r2SCAN+rVV10 gives WMo2Se6 (P-6m2) a mass per unit volume of 7.36 g/cm^3. r²SCAN gives LiLa2Ge4Si2 (Cmmm, #65) a mass per unit volume of 5.44 g/cm^3.